Simulation summary

r²SCAN run on monoclinic hafnia, Ca_{i} migration, doubly positive (remark: this method missed its lab check) finished: migration barrier (within the (-1 0 2) plane) = 2.33 eV
r²SCAN with HSE06 band edges run on strontium stannate (SrSnO3) (No. 74), N dopant on an O site, at (x, y, z) = (0.25, 0.04, 0.25), Wyckoff 8g (remark: The perfect crystal gains by a distortion that a defect or a carrier set off in another calculation, so it is probably unstable at 0 K, and these numbers are for the undistorted form) finished: emission width at 300 K (hole capture at charge -1) = 0.60 eV